{"formula": "ordered Si2Se0.5S0.5", "sg": "#2", "xc": "r2SCANh", "remark": "doubtful: it includes the strain energy of another functional's geometry", "mixing enthalpy with respect to Cmcm Si2Se and Cmcm Si2S [meV/atom]": -2.135}